BLYP predicts that hexagonal TiHfZr$_7$ (P-6m2) (remark: doubtful: it includes the strain energy of another functional's geometry) has an energy of mixing from TiZr8 and TiHf8 in the P6/mmm structure of -12.97 meV/atom.